DFT results

## La(HCO2)3 in R3m, (40-41) surface
r2SCAN results
surface energy σ: 0.43 J/m2

## strontium gallium phosphide Sr3Ga2P4 in C2/c, monoclinic, (1 0 0)-oriented surface
r2SCAN results
surface energy σ: 0.66 J/m2

## AuCu3-type YSn3
r2SCAN results
D_calc: 7.12 g/cm^3
decomposition energy (negative if stable): 80 meV atom⁻¹
atomisation energy per atom: 3.85 eV/atom
N(EF): 0.60 per eV per atom

## strontium calcium palladium antimonide SrCa4Pd2Sb in I4/mcm, tetragonal, non-spin-polarized
r2SCAN results
D_calc: 4.22 g/cm^3
atomisation energy per atom: 3.35 eV/atom
N(EF): 0.411 per eV per atom

## silver cadmium aluminum sulfide AgCd2AlS4 in Pmn2_1, orthorhombic
r2SCAN+rVV10 results
D_calc: 4.40 g/cm^3
decomposition energy (negative if stable): -2 meV atom⁻¹
atomisation energy per atom: 3.58 eV/atom

## NiAgSn2 in P-3m1
r2SCAN results
D_calc: 8.46 g/cm^3
decomposition energy (negative if stable): 41 meV atom⁻¹
atomisation energy per atom: 3.57 eV/atom
N(EF): 0.38 per eV per atom

## intermetallic Li12Cd6In(0001) in R-3, rhombohedral
r2SCAN results
Ead (intact H2O, r2SCAN): -0.81 eV

## sodium protactinium oxide NaPaO3 in Pm-3m, cubic, (1 1 0)-oriented surface
r2SCAN+rVV10 results
surface energy σ: 1.04 J/m2